First-principles data

With DFT-r2SCAN, we obtain for K7Au3O2 (I4/mmm, tetragonal) a formation energy of -0.73 eV/atom.
With DFT-r2SCAN, we obtain for Y3Ag2Al9 (Immm, orthorhombic) a formation energy of -0.41 eV/atom.
Calculations on SrMgRhZn (R3m, rhombohedral) with DFT-r2SCAN yield a formation energy of -0.32 eV/atom.
Calculations on AgPSe3F6 (C2/m, monoclinic) with r²SCAN+rVV10 yield a formation energy of -1.84 eV/atom.
Calculations on Gd2P3N7 (P-421m, tetragonal) with DFT-r2SCAN yield a formation energy of -1.27 eV/atom.
With DFT-r2SCAN, we obtain for In12Ga6Bi (P-1) a formation energy of 0.04 eV/atom.
With r²SCAN+rVV10, we obtain for Rb3ScTh2Te6 (C2/m, monoclinic) a formation energy of -1.40 eV/atom.
Calculations on Ti5VZn4 (P4/mmm) with DFT-r2SCAN yield a formation energy of -0.20 eV/atom.
With DFT-r2SCAN, we obtain for VFe9Al2 (P4/mmm, tetragonal) a formation energy of -0.10 eV/atom.
Calculations on Sc4SiC2S (P-6m2, hexagonal) with DFT-r2SCAN yield a formation energy of -1.07 eV/atom.
Calculations on Hf2Ga (P63/mmc, hexagonal) with DFT-r2SCAN yield a formation energy of -0.37 eV/atom.
Calculations on CaMgInGa (F-43m, cubic) with DFT-r2SCAN yield a formation energy of -0.34 eV/atom.
With DFT-r2SCAN, we obtain for BaMgAgGe2 (I-4m2, tetragonal) a formation energy of -0.48 eV/atom.
With DFT-r2SCAN, we obtain for Ta2MoIr (P4/mmm) a formation energy of -0.45 eV/atom.
With DFT-r2SCAN, we obtain for CdH2P2O7 (C2/c, monoclinic) a formation energy of -1.92 eV/atom.
Calculations on Pu4PCl5 (C2/m) with r²SCAN+rVV10 yield a formation energy of -2.03 eV/atom.